DFT results

At the DFT (LDA) level, Zr2InAl (P4/mmm) shows a lowest q = 0 optical phonon frequency ν_opt (minus sign if imaginary) of 104.4 cm^-1.
According to MACE-MPA-0 (machine-learned potential), ZrMoW2N2 (Amm2) has a lowest q = 0 optical phonon frequency ν_opt (minus sign if imaginary) of -71.87 cm^-1.
At the HSEsol level, V2Ni (Fmmm) shows a lowest q = 0 optical phonon frequency ν_opt (minus sign if imaginary) of 135.2 cm^-1.
At the GFN1-xTB (tight binding) level, hexagonal-diamond Ge (+1% uniaxial strain parallel to [1-100]) shows a lowest q = 0 optical phonon frequency ν_opt (minus sign if imaginary) of 49.19 cm^-1.
At the PET-OMat-S (machine-learned potential) level, AgSn4 (I4/mmm) shows a lowest q = 0 optical phonon frequency ν_opt (minus sign if imaginary) of 17.46 cm^-1.
According to PET-OMat-S (machine-learned potential), Lu3SeP2 (Immm) has a lowest q = 0 optical phonon frequency ν_opt (minus sign if imaginary) of 77.48 cm^-1.
At the WC level, BaMgZnAl (F-43m) (at p = 1.5 GPa) shows a lowest q = 0 optical phonon frequency ν_opt (minus sign if imaginary) of 110.5 cm^-1.
According to DFT-HSE06, TaPd (P4/nmm) (+1.6% uniaxial strain parallel to [100]) has a lowest q = 0 optical phonon frequency ν_opt (minus sign if imaginary) of 136.4 cm^-1.
At the PBEsol+D3(BJ) level, Cs2AlF5 (P4/mmm) shows a lowest q = 0 optical phonon frequency ν_opt (minus sign if imaginary) of 60.97 cm^-1.
At the DFT-PBEsol level, Cd2Sn2AsSb3 (C2) (-1.5% uniaxial strain parallel to [100]) shows a lowest q = 0 optical phonon frequency ν_opt (minus sign if imaginary) of 30.67 cm^-1.
According to DFT-r2SCAN, SbNbO4 (Cmc2_1) (-0.8% (001) biaxial strain) has a lowest q = 0 optical phonon frequency ν_opt (minus sign if imaginary) of 66.99 cm^-1.
According to r2SCAN+rVV10, PbAs2Te4 (R-3m) has a lowest q = 0 optical phonon frequency ν_opt (minus sign if imaginary) of 29.00 cm^-1.
According to DFT-PBEsol, Cs4TlBr5 (I4) has a lowest q = 0 optical phonon frequency ν_opt (minus sign if imaginary) of 28.28 cm^-1, an average ε_∞ of 2.982, a directionally averaged long-wavelength refractive index of 1.727 and an optical anisotropy Δn (n_e − n_o) of -0.006.
At the EAM (force field) level, WTi2Pt (P4/mmm) shows a lowest q = 0 optical phonon frequency ν_opt (minus sign if imaginary) of 66.22 cm^-1.
According to DFT-r2SCAN, Rh3ZnGa2 (P4/mmm) has a lowest q = 0 optical phonon frequency ν_opt (minus sign if imaginary) of 92.59 cm^-1.
At the DFT-r2SCAN level, SrCoO6Br (P312) (-0.5% uniaxial strain parallel to [0001]) shows a lowest q = 0 optical phonon frequency ν_opt (minus sign if imaginary) of 128.6 cm^-1, an average ε_∞ of 5.112 and a directionally averaged long-wavelength refractive index of 2.261.
At the DFT (LDA) level, CdGaAsSe (R3m) shows a lowest q = 0 optical phonon frequency ν_opt (minus sign if imaginary) of 40.94 cm^-1.
According to DFT-HSE06, Ag2GeS3 (Cc) (-0.5% biaxial strain in the (010) plane) has a lowest q = 0 optical phonon frequency ν_opt (minus sign if imaginary) of 25.22 cm^-1.
According to B3LYP, NaLiTeO4 (I-4) (+0.8% uniaxial strain along [110]) has a lowest q = 0 optical phonon frequency ν_opt (minus sign if imaginary) of 143.7 cm^-1.
At the DFT-r2SCAN level, Cs3RbPd2Te4 (C2) (at p = 1 GPa) shows a lowest q = 0 optical phonon frequency ν_opt (minus sign if imaginary) of 36.39 cm^-1.
According to DFT-HSE06, Ti3W2V (P4/mmm) (remark: not the ground state; doubtful: it relaxed to a cell whose proportions differ from the given one's by over 8%) has a lowest q = 0 optical phonon frequency ν_opt (minus sign if imaginary) of 65.72 cm^-1.
At the DFT-PBEsol level, TiTa2Nb3N6 (P3m1) shows a lowest q = 0 optical phonon frequency ν_opt (minus sign if imaginary) of 73.77 cm^-1, a phonon-limited in-plane resistivity ρ_ab at 300 K of 29.03 uOhm cm, a phonon-limited resistivity along the c axis at 300 K of 99.52 uOhm cm, a λ_e-ph of 0.226 and an electron mean free path at 300 K of 10.37 nm.
According to PET-OMat-S (machine-learned potential), CaIn3 (Pm-3m) has a lowest q = 0 optical phonon frequency ν_opt (minus sign if imaginary) of 74.81 cm^-1.
According to PET-MAD-S 1.6 (machine-learned potential), Cd3Zn2STe4 (Cm) has a lowest q = 0 optical phonon frequency ν_opt (minus sign if imaginary) of 31.01 cm^-1.